| crystal | symmetry | method | remark | B_0 [GPa] |
|---|---|---|---|---|
| AuSn2Sb | R-3m | DFT-HSE06 | - | 64 |
| La3AuGa2 | P4/mmm | optPBE-vdW | - | 56 |
| W3MoN4 | P3m1 | PET-OMat-S (machine-learned potential) | - | 288 |
| BaO4I2 | Ccce | SevenNet-l3i5 (machine-learned potential) | doubtful: the cell is unstable against strain in DFT | 23 |
| CdIn2SiO6 | R3 | DFT-PBEsol | - | 167 |
| V2CSn | R-3m | SevenNet-0 (machine-learned potential) | - | 174 |
| HgCd3SeTe3 | P3m1 | DFT-PBEsol | - | 43 |
| ordered In0.5Al0.5S | Cc | PET-OMAD-S (machine-learned potential) | - | 34 |